Calculations on a surface Ru atom (bonded to 9 Ru, and to Al and C of the adsorbate; 0.1 Å above the adsorbate-free surface's top heavy atom; one of 3 alike) beside intact adsorbed AlMe3 on bare Ru(0001) (coverage 0.99 per nm²) with PBEsol ΔSCF on r²SCAN+rVV10 geometries (remark: its lab check passed, but had no case like this; at best metastable, as a reacted form is lower) yield an EB(Ru 3d5/2) (EF = 0, calibrated to one experimental line) of 279.72 eV and a Ru 3d5/2 relative binding energy (substrate line set to zero) of -0.27 eV.